formula	method	remark	dissociation energy at 0 K [eV]
the gas-phase dissociation PCl2(NHtBu)⁻ (in loosely held pieces) → PCl2⁻ + NHtBu	ωB97M-V//ωB97X-D3(BJ)	not checked against measurements	2.76
the gas-phase dissociation GeCl2Br2⁻ → GeCl2Br + Br⁻	ωB97M-V//ωB97X-D3(BJ)	not checked against measurements	2.01
gas-phase elimination of atomic fluorine from BiOF⁺ yielding BiO⁺	ωB97M-V//ωB97X-D3(BJ)	not checked against measurements	2.31
gas-phase bond cleavage in TiCl3(OAc)⁻ yielding TiCl2(OAc) + Cl⁻	ωB97M-V//ωB97X-D3(BJ)	not checked against measurements	2.35
gas-phase bond cleavage in MoO2Br⁻ yielding MoO2 + Br⁻	ωB97M-V//ωB97X-D3(BJ)	not checked against measurements; a ground state's spin is unsure	3.25
the gas-phase dissociation MnH(CO)2⁻ → Mn(CO)2 + H⁻	ωB97M-V//ωB97X-D3(BJ)	not checked against measurements; spin-contaminated	3.22
gas-phase dissociation ZrMeF⁺ → ZrMe + F⁺	ωB97M-V//ωB97X-D3(BJ)	not checked against measurements; a ground state's spin is unsure	17.50
gas-phase bond cleavage in SiF2I⁻ yielding SiFI + F⁻	ωB97M-V//ωB97X-D3(BJ)	not checked against measurements	4.18